## bare β-Mo2N(001), etch step *NH2 + *NH → *N + NH3(g) (NH3 forming from NH2 and a neighbouring NH; once the site has reacted with 3 HCl), 1.44 nm² cell
r2SCAN+rVV10 results
remark: r2SCAN+rVV10's magnetism here may be an artefact; the surface is metastable, as it has a lower form
interatomic N-H distance in the activated complex (bond made by the reaction): 1.42 angstrom
r(N-H) at the TS, bond broken: 1.23 angstrom
N-Mo distance at the transition state, a bond that the reaction breaks, shorter of two: 2.14 angstrom
r‡(N-Mo), longer of two cleaved bonds: 3.89 angstrom
minimum possible magnitude of the TS imaginary frequency: 1377 cm-1